First-principles data

In the lab, unstrained Ba3GeO5 (tetragonal) shows a density of 5.79 g/cm³. PBE gives Ba3GeO5 [No. 140] (+1% (001) biaxial strain) a lattice parameter along the a axis of 7.484 Å, a c-axis length of 11.64 Å, a density of 5.755 g/cm3, a nearest-neighbor distance averaged over all atoms of 2.208 Å, a minimum first-shell coordination distance d_min of Ba of 2.654 Å and a longest center-to-vertex distance in the Ba coordination polyhedron of 3.113 Å.

PBE gives Fe3CrSi4 [No. 146] a magnetization M of 0.20 μB per atom.